First-principles data

compound, symmetry, case, functional, remark, result
gas-phase reaction Y(acac)3 → Y(acac)2 + acac, -, acac: acetylacetonato, ωB97M-V//PBE0-D3(BJ), not checked against measurements; the functionals disagree widely, ΔH_diss(298 K) of the bond 543.5 kJ mol⁻¹; ΔGr at 298 K and 1 bar 485 kJ mol⁻¹; ΔGr at 500 K and 1 bar 441 kJ mol⁻¹; ΔGr at 700 K and 1 bar 397 kJ mol⁻¹
"aqueous conversion of [Pb(NH3)2(OH)(H2O)]⁺ (distorted seesaw, singlet) to [Pb(NH3)2(OH)]⁺ (trigonal pyramidal, singlet)", -, reaction balanced with liquid water, r2SCAN-D4/SMD//B3LYP-D4 with no outer waters, not checked against measurements, ΔG° at 25 °C -3.6 kJ mol⁻¹
La_ad on Si-terminated LaSi2(101) (ThSi2 prototype), -, ideal bulk termination, RPBE + transition-state theory with r2SCAN vibrations, "the same calculation in r2SCAN missed its lab check on pure metals' adatoms; its lowest form is Si vacancy plus Si adatom plus La adatom; a lower path may exist; a lower form of the defect may exist; another, rearranged cut of this plane is lower; this ideal face wouldn't be stable in equilibrium", log10 of the in-plane defect diffusivity perpendicular to [010] in cm²/s at 300 °C -21.4
Ge, Fd-3m, "ordered alloy with Si on 1 of 2 Ge sites, neutral GeSi cell of symmetry F-43m, in tension along [111], other stresses relaxed", RPBE, -, true tensile stress at 1% strain 1.48 GPa; true tensile stress at 2.5% strain 3.61 GPa; true tensile stress at 5% strain 6.82 GPa; true tensile stress at 7.5% strain 9.56 GPa; true tensile stress at 10% strain 11.7 GPa; true tensile stress at 12.5% strain 13.2 GPa